With SOGGA, we obtain for Sr replacing Ba in Ba₂Mg₆In [C2/m, no. 12] (1/8 substitution) (remark: doubtful: it includes the strain energy of another functional's geometry) a substitution energy of 0.0 eV. Calculations on Ti₈FeCo₇ [I4/mmm, no. 139] (dopants close together) with EAM (force field) yield a pair binding energy (negative = bound) of 0.018 eV. Calculations on the (112̄0) surface of ScZrP₂ [R3̄m, no. 166] (slab thickness = 5.5 Å) with HSE06 (remark: doubtful: it includes the strain energy of another functional's geometry) yield a surface energy per unit area of 1.7 J m-2. With PBEsol, we obtain for a neutral Ru vacancy in RuIr₃ [C2/m, no. 12] (in the iridium-rich limit, using a cell of 32 atoms) an E_form of 1.9 eV.